Simulation summary

| formula | symmetry | system | theory | remark | result |
|---|---|---|---|---|---|
| single Fe atom on freestanding 1H-MoTe2 monolayer with one Te vacancy in the top Te layer | - | adsorption site on approach from below | r2SCAN+rVV10 | - | electrons lost by Fe according to Bader charge analysis 0.52 e; site-projected moment of Fe (Hirshfeld scheme) 2.83 μ_B; total spin magnetic moment 2 μ_B; shortest Fe-Te distance 2.43 Å |
| amorphous SiO2 with one added Fe atom | - | q = +1, ensemble mean over amorphous models, lowest-energy site in each | r2SCAN | a learned potential made the glass | electrons lost by Fe according to Bader charge analysis 0.86 e; total spin magnetic moment 3 μ_B |
| RhAl | Pm-3m | Fe on Al's site at the antiphase boundary on (110), with a shift of 1/2[1-11], after sliding sideways from the ideal structure | r2SCAN | - | iron Bader net charge at the nearest site to the fault plane 0.64 e; nearest-neighbour distance of Fe at the site closest to the fault plane 2.541 Å; net atomic charge of Fe from Bader analysis, far from the fault 0.70 e; shortest bond length of Fe in the bulk-like region away from the fault 2.591 Å; relaxation volume Ω_rel in the bulk-like region distant from the fault 0.2 Å3 |
| one Fe adatom on free-standing monolayer 1T-PtSe2 with one Pt vacancy | - | relaxed adsorption geometry, approach from above | r2SCAN+rVV10 | the atom pulls one of the sheet's from its place | electrons lost by Fe according to Bader charge analysis 0.91 e; site-projected moment of Fe (Hirshfeld scheme) 2.23 μ_B; total spin magnetic moment 2 μ_B; shortest Fe-Se distance 2.45 Å |